- Y6MnSn2 (10-10) surface in P-62m, 14.0 Å thick film: optB88-vdW near-Fermi-level density of states (DOS, window half-width ≈ 0.2 eV) 0.920 states/eV per atom, spin polarization P close to the Fermi level -31.99 %, highest spin magnetic moment among all atomic sites 2.793 μB
- BaSrAu4 in Immm, (100) surface, 9.5 Å film: DFT-r2SCAN (remark: doubtful) near-Fermi-level density of states (DOS, window half-width ≈ 0.2 eV) 0.298 states/eV per atom
- ScPdGa (11-20) surface in P-6m2, 8.7 Å thick film: r²SCAN+SOC near-Fermi-level density of states (DOS, window half-width ≈ 0.2 eV) 0.644 states/eV per atom
- MgZn2-type ScTc2 (10-10) surface, 9.0 Å thick film: DFT-PBEsol near-Fermi-level density of states (DOS, window half-width ≈ 0.2 eV) 0.889 states/eV per atom
- Au6Cu5 in Immm, (001) surface, 11.8 Å film: DFT-r2SCAN near-Fermi-level density of states (DOS, window half-width ≈ 0.2 eV) 0.281 states/eV per atom
- SrIrCuO5 in C2/c, (010) surface, 9.4 Å film: DFT-PBEsol near-Fermi-level density of states (DOS, window half-width ≈ 0.2 eV) 0.659 states/eV per atom, highest spin magnetic moment among all atomic sites 0.000 μB
- YZr2Ga, (110)-oriented film, approximately 8 Å thick, indexed in the ordered unit cell, with Ti on the outermost Zr sites: DFT-PBEsol near-Fermi-level density of states (DOS, window half-width ≈ 0.2 eV) 1.265 states/eV per atom, spin polarization P close to the Fermi level 9.72 %, highest spin magnetic moment among all atomic sites 0.497 μB
- Ca3PdZn8 (1 0 0) surface in C2/m, 8.7 Å thick film: DFT-r2SCAN near-Fermi-level density of states (DOS, window half-width ≈ 0.2 eV) 0.476 states/eV per atom
- Y2RhGa3 (10-10) surface in P6_3/mmc, 14.2 Å thick film: vdW-DF2 near-Fermi-level density of states (DOS, window half-width ≈ 0.2 eV) 0.554 states/eV per atom
- MoCoNi2 (0 0 1) surface in Cmcm, 4.1 Å thick film: DFT-PBEsol near-Fermi-level density of states (DOS, window half-width ≈ 0.2 eV) 0.738 states/eV per atom
- La3BiSe2 (10-10) surface in P-3m1, 7.6 Å thick film: DFT (LDA) (remark: doubtful) near-Fermi-level density of states (DOS, window half-width ≈ 0.2 eV) 0.659 states/eV per atom
- Ba2CaIn2Sb4 (0 1 0) surface in C2/m, 10.2 Å thick film: rev-vdW-DF2 (remark: doubtful) near-Fermi-level density of states (DOS, window half-width ≈ 0.2 eV) 0.380 states/eV per atom
- Ti4CuGa5 in P4/m: DFT (LDA) near-Fermi-level density of states (DOS, window half-width ≈ 0.2 eV) 0.638 states/eV per atom
- PdBiTe (0 0 1) surface in P2_13, 10.0 Å thick film: DFT-PBEsol near-Fermi-level density of states (DOS, window half-width ≈ 0.2 eV) 0.423 states/eV per atom
- Ti3VC2Sb2 in P3m1: DFT (LDA) near-Fermi-level density of states (DOS, window half-width ≈ 0.2 eV) 0.523 states/eV per atom
- Mn3Ni (0001) surface in P6_3/mmc, 5.9 Å thick film: DFT (LDA) (remark: doubtful) near-Fermi-level density of states (DOS, window half-width ≈ 0.2 eV) 1.508 states/eV per atom, spin polarization P close to the Fermi level 5.79 %, highest spin magnetic moment among all atomic sites 2.290 μB
- SrNi2Ge in R-3m, (10-10) surface, 9.4 Å film: DFT-PBEsol (remark: doubtful) near-Fermi-level density of states (DOS, window half-width ≈ 0.2 eV) 0.819 states/eV per atom
- AlB2-type TaB2 in P6/mmm, (10-11) surface, 8.3 Å film: DFT-HSE06 near-Fermi-level density of states (DOS, window half-width ≈ 0.2 eV) 0.165 states/eV per atom
- Sc4Ag2CuAl (11-20) surface in R-3m, 4.7 Å thick film: HISS near-Fermi-level density of states (DOS, window half-width ≈ 0.2 eV) 0.761 states/eV per atom
- HfCo2B2 (1 0 0) surface in I4/mmm, 5.1 Å thick film: DFT-HSE06 near-Fermi-level density of states (DOS, window half-width ≈ 0.2 eV) 0.375 states/eV per atom
- Ti5WCo4 (1 1 0) surface in P4/mmm, 4.3 Å thick film: DFT-r2SCAN (remark: doubtful) near-Fermi-level density of states (DOS, window half-width ≈ 0.2 eV) 0.910 states/eV per atom
- ZrTiCu (1 1 0) surface in I4mm, 8.6 Å thick film: r²SCAN+SOC near-Fermi-level density of states (DOS, window half-width ≈ 0.2 eV) 1.303 states/eV per atom
- TaNiGa in P-62m, (10-10) surface, 21.7 Å film: DFT-HSE06 near-Fermi-level density of states (DOS, window half-width ≈ 0.2 eV) 0.446 states/eV per atom
- Cu2NiAsS4 (1 0 0) surface in I-42m, 10.4 Å thick film: DFT-PBEsol near-Fermi-level density of states (DOS, window half-width ≈ 0.2 eV) 0.479 states/eV per atom